When yttrium replacing hafnium paired with sulfur replacing oxygen in monoclinic HfO2 (space group P2_1/c) (0 charge state, spin-1/2, at the O site with 3 Hf neighbors at an average distance of 2.08 Å, near-C1 symmetry) is calculated with DD-PBE0 on HSE06 geometries (remark: this charge is never the stable one), the total net spin on hafnium atoms is 0.00 electrons, the total net spin on oxygen atoms is 0.42 electrons, the total net spin on sulfur atoms is 0.56 electrons and the total net spin on yttrium atoms is 0.02 electrons.